Computed values

With r2SCAN+D4, we obtain for the (001) surface of BiAsO3 (space group P21) an ionization potential of 5.98 eV. Calculations on a (30-31) slab of ScGa3S6 (space group P-31c) with r²SCAN yield an ionization potential of 6.84 eV. With r2SCAN+rVV10, we obtain for a (311) slab of CuPd2O3 (space group Cccm) an ionization potential of 5.50 eV. Calculations on a (11-20) slab of Cd3Te2S (space group P3m1) with r2SCAN+rVV10 yield an ionization potential of 5.65 eV. Calculations on a (2-1-16) slab of BaMgNi2O6 (space group R-3) (NSP calculation) with r²SCAN yield an ionization potential of 5.19 eV. With r²SCAN, we obtain for a (10-12) slab of rubidium bismuth molybdate (RbBiMo2O8) (space group P-3m1) an ionization potential of 7.30 eV. Calculations on a (0001) slab of SbB3N3 (space group P-3) with r2SCAN+rVV10 yield an ionization potential of 4.99 eV. Calculations on a (112) slab of KBa2SiO4F (space group I4/mcm) with r²SCAN yield an ionization potential of 3.29 eV. Calculations on a (1-12) slab of Ca2LaTaO6 (space group P-1) with r²SCAN yield an ionization potential of 5.74 eV. With r²SCAN, we obtain for the (010) surface of Zn2HfTiN4 (space group Pc) an ionization potential of 4.67 eV. Calculations on a (11-22) slab of LaHTe (space group P-6m2) with r²SCAN yield an ionization potential of 4.63 eV. Calculations on a (100) slab of Be2Si7S16 (space group I-42m) with r²SCAN yield an ionization potential of 6.41 eV.